DFT results

## ordered GeSe0.5Te0.5 (11-20) surface (space group R3m), film thickness 4.1 Å
DFT-PBEsol results
surface energy: 0.29 J m⁻²

## CuIr4RuW2 (11-20) surface (space group P3m1), film thickness 5.5 Å
DFT-HSE06 results
electron work function: 4.71 eV

## Ga6N3P2As (space group C222), Hg on the Ga site (Hg_Ga) (site 2 of 2), doped with 8.33% mercury
r²SCAN+D4 results
total magnetic moment per cell: 0.977 μ_B
largest atomic spin magnetic moment: 0.163 μ_B

## Cu3Pt2 (space group P4/mmm)
PET-OMat-S (machine-learned potential) results
C44: 88.42 GPa
Hill-averaged Poisson ratio: 0.358

## GaAuZr4 (101) surface (space group P4/mcc), film thickness 4.2 Å
PET-OMat-S (machine-learned potential) results
surface energy: 1.49 J m⁻²

## In2TlAu3Ba (space group Pm)
DFT-PBEsol results
volume per atom: 24.1 Å³/atom

## Cu5Rh (space group R32)
DFT-HSE06 results
mean density of states in a window of roughly ±0.2 eV centred on E_F: 0.299 states/eV per atom

## InCuCoSc (space group F-43m), neutral missing Cu atom (v_Cu), 32 atoms/cell
DFT-r2SCAN results
remark: doubtful
total magnetic moment per cell: 12.36 μ_B

## ordered Si0.5Sn0.5 (100) surface (space group Pnnm), film thickness: 12.0 Å, termination: H
HSEsol results
ionisation energy: 5.17 eV

## Sn2Pd3Mg2 (space group R3m)
PET-OMat-S (machine-learned potential) results
formation energy: -0.64 eV per atom

## AgBC4P4 (space group P-43m)
DFT-PBEsol results
remark: doubtful
hole effective mass (harmonic mean over directions): 1.327 m_0

## Ti3TaC (space group C2/m), neutral C vacancy, 30-atom cell, from the pure elements
DFT-r2SCAN results
defect formation energy: 2.43 eV

## VGe2 (space group P6_222)
MGGAC results
mean density of states in a window of roughly ±0.4 eV centred on E_F: 0.475 states/eV per atom

## InGa6P4As3 (space group Cm), neutral As vacancy (site 3 of 3), 42-atom cell, from the pure elements
PET-OMat-S (machine-learned potential) results
defect formation energy: 2.91 eV

## PdZrSi (space group P31m), Al on the Si site (Al_Si) (next to 6 Pd and 3 Zr), sublattice concentration 1/9
r²SCAN+SOC results
mean density of states in a window of roughly ±0.4 eV centred on E_F: 0.468 states/eV per atom

## MoSTe (space group P-6m2)
r²SCAN+rVV10 results
lattice parameter a: 3.346 Å
lattice parameter c: 13.33 Å